First-principles data

Hf2N2S (P63/mmc) / DFT-PBEsol / average electron effective mass: 0.44 m0
AuInAg2 (P4mm, no. 99), in the AuInSn2 lattice / DFT-r2SCAN (remark: doubtful) / Fermi-surface average of v_F: 8.222 10⁵ m/s
HfSn3O8 (C222) / PBEsol+U / calculated energy band gap: 2.5 eV
CsCaBr2Cl (Cmmm, no. 65) / PBEsol+D3(BJ) / calculated energy band gap: 4.6 eV